compound & space group & case & method & remark & surface energy [J/m²] \\
\hline
VP2O7 & P21 & (100) surface, ending in O over O & r2SCAN+U & - & 0.99 \\
PtGeSeS2 & #12 & (20-1) face, Se termination above Pt & r2SCAN+rVV10 & - & 0.19 \\
LaPt2Zn3 & P6/mmm & (0001) surface, ending in half a plane of Zn over LaPt2 & r²SCAN & - & 1.42 \\
BaLaCuSe3 & Pnma & (101) surface, ending in Cu over half a plane of Se and Se & r2SCAN+rVV10 & - & 0.65 \\
ZnDyCsSe3 & #63 & (010) face, Cs termination above 2 Se & r2SCAN+rVV10 & - & 0.39 \\
Sc5Si3 & #193 & (0001) face, a half layer of Sc termination above Sc3Si3 & r²SCAN & - & 1.43 \\
CaNi(CO3)2 & R-3 & (10-14) surface, ending in O over O and C & r2SCAN+U & - & 0.56 \\
rhombohedral CrLaO3 & - & (10-11) face, a half layer of LaO termination above O & r2SCAN+U & - & 1.95 \\
C11b Al2Fe & - & (110) face, Al2Fe termination above Al2Fe & r²SCAN & - & 1.78 \\
TaO2 & P21/c & (100) surface, ending in O over Ta & r²SCAN & - & 1.41 \\
Cu2HgGeSe2S2 & C2 & (001) surface, ending in half a plane of Hg over Se & r²SCAN & - & 0.42 \\
CrCa2N3 & #2 & (010) face, Ca termination above N & r²SCAN & The ionisation energy lies outside the usual range, so it may be wrong & 1.19 \\